Relaxed structures from a DFT study of Mo(PhEt)2 adsorbed on Mo(321) precovered with 9.0 NH per nm²

They can include metastable forms and reference structures, such as a clean host or a free molecule. Learned potentials proposed many of the starting structures, and made any amorphous part.

A slab (C16H35Mo100N15), relaxed in rev-vdW-DF2 with the first 45 atoms held:
166
Lattice="13.6343 0 0 -5.9991 12.2436 0 0 0 30" pbc="T T F"
Mo 0 0 6
Mo 2.363 1.36 6
Mo 4.727 2.721 6
Mo 7.09 4.081 6
Mo 9.453 5.442 6
Mo -1.818 6.802 6
Mo 0.545 8.162 6
Mo 2.909 9.523 6
Mo 5.272 10.883 6
Mo 9.271 0.292 6.842
Mo 11.635 1.652 6.842
Mo 0.364 3.012 6.842
Mo 2.727 4.373 6.842
Mo 5.09 5.733 6.842
Mo 7.453 7.094 6.842
Mo -3.818 8.454 6.842
Mo -1.454 9.814 6.842
Mo 0.909 11.175 6.842
Mo 4.908 0.583 7.683
Mo 7.272 1.943 7.683
Mo 9.635 3.304 7.683
Mo -1.636 4.664 7.683
Mo 0.727 6.025 7.683
Mo 3.09 7.385 7.683
Mo 5.454 8.745 7.683
Mo 7.817 10.106 7.683
Mo -3.454 11.466 7.683
Mo 0.545 0.874 8.525
Mo 2.909 2.235 8.525
Mo 5.272 3.595 8.525
Mo 7.635 4.956 8.525
Mo 9.998 6.316 8.525
Mo -1.272 7.676 8.525
Mo 1.091 9.037 8.525
Mo 3.454 10.397 8.525
Mo 5.817 11.758 8.525
Mo 9.817 1.166 9.366
Mo 12.18 2.526 9.366
Mo 0.909 3.887 9.366
Mo 3.272 5.247 9.366
Mo 5.636 6.608 9.366
Mo 7.999 7.968 9.366
Mo -3.272 9.328 9.366
Mo -0.909 10.689 9.366
Mo 1.454 12.049 9.366
Mo 3.1 0.1 10.197
Mo 5.453 1.475 10.194
Mo 7.815 2.831 10.207
Mo 10.189 4.191 10.217
Mo -1.081 5.557 10.209
Mo 1.275 6.917 10.204
Mo 3.648 8.273 10.208
Mo 6.011 9.62 10.214
Mo -5.262 10.973 10.21
Mo 12.412 0.395 11.031
Mo 1.114 1.76 11
Mo 3.462 3.143 11.02
Mo 5.818 4.511 11.044
Mo 8.191 5.861 11.029
Mo -3.072 7.194 11.041
Mo -0.705 8.572 11.047
Mo 4.07 11.304 11.021
Mo 1.682 9.95 11.061
Mo 8 0.696 11.932
Mo 10.391 2.021 11.906
Mo -0.898 3.407 11.915
Mo 1.452 4.781 11.908
Mo 3.82 6.128 11.948
Mo -0.372 11.578 11.944
Mo 6.191 7.476 11.967
Mo 8.56 8.828 11.963
Mo -2.716 10.184 11.953
Mo 5.965 2.438 12.725
Mo 8.402 3.761 12.716
Mo 10.743 5.077 12.748
Mo 3.687 1.04 12.758
Mo -0.545 6.447 12.793
Mo 1.843 7.841 12.758
Mo 4.226 9.217 12.794
Mo 6.585 10.56 12.795
Mo -4.654 11.925 12.778
Mo 12.988 1.237 13.492
Mo 1.653 2.628 13.457
Mo 2.289 10.856 13.463
Mo 4.559 12.188 13.52
Mo 3.968 4.013 13.596
Mo 6.411 5.345 13.592
Mo 8.794 6.681 13.591
Mo -2.474 8.082 13.583
Mo -0.096 9.454 13.572
Mo 8.31 1.661 14.299
Mo 10.826 2.811 14.267
Mo 6.018 0.119 14.39
Mo -0.495 4.056 14.404
Mo 1.752 5.562 14.401
Mo 4.065 6.899 14.44
Mo 8.843 9.62 14.444
Mo -2.412 10.99 14.422
Mo 6.461 8.255 14.454
N 4.08 0.661 14.833
N 6.411 2.075 14.817
N 2.137 7.496 14.834
N -0.181 5.982 14.901
N 4.547 8.82 14.885
N 6.918 10.189 14.878
N -4.338 11.55 14.861
N 2.4 3.687 15.049
N 4.974 5.079 15.034
N 7.349 6.477 15.036
N 9.732 7.829 15.028
N -1.501 9.193 15.029
N 0.941 10.61 14.994
N 10.035 1.153 15.213
N -1.051 2.317 15.261
H 3.756 1.354 15.518
H 6.02 2.73 15.502
H -0.584 6.615 15.598
H 1.779 8.123 15.563
H 4.196 9.496 15.575
H 6.59 10.848 15.595
H -4.674 12.195 15.586
H 2.482 3.422 16.037
H 7.414 6.211 16.025
H 9.776 7.575 16.022
H -1.478 8.993 16.037
H 0.982 10.359 15.989
H 4.993 4.926 16.051
H 10.277 0.812 16.15
H -0.783 1.932 16.174
H 11.143 2.702 17.643
H -3.661 11.6 17.868
C 1.502 0.045 18.018
H 2.756 1.835 18.029
H -1.051 4.691 17.958
C 1.735 1.446 18.101
H 7.628 10.709 18.068
C 7.811 11.785 18.133
C 12.727 0.442 18.342
C 0.645 2.341 18.302
H 11.709 0.051 18.443
C -0.693 1.855 18.422
H 0.842 3.414 18.366
C 11.745 2.772 18.569
C -1.568 4.243 18.821
H 11.139 4.811 18.979
H 11.105 2.381 19.379
H -0.932 4.373 19.711
Mo 0.629 0.794 19.973
H -3.094 11.472 21.3
H 3.103 1.725 21.543
H 8.282 10.373 21.492
C -3.982 12.075 21.495
C 2.128 1.242 21.635
C -5.258 11.455 21.606
C 13.22 0.005 21.84
H 11.217 1.804 21.767
C 0.967 2.028 21.861
H 1.056 3.115 21.945
H -1.417 3.259 21.86
H 6.24 11.77 21.906
C -0.321 1.423 21.961
C 12.092 2.246 22.273
C 11.826 2.33 23.783
H 10.927 2.927 23.995
H 11.68 1.327 24.211
H -0.959 2.794 24.305
